Calculated properties

compound & case & method & remark & imaginary vibrational frequency of N in the fixed host, lowest of three modes [1/cm] & second-highest of the three vibrational frequencies of N in the frozen host [1/cm] & vibration frequency of the stiffest of the three nitrogen modes in a static host [1/cm] \\
\hline
an extra N atom in amorphous TaC & in one cell, at the highest saddle of the easiest endless path, with nearby atoms C 1.46, Ta 1.93, Ta 1.96, Ta 2.46 Å away & DFT (r2SCAN) & a learned potential made the glass & 40 & 564 & 944 \\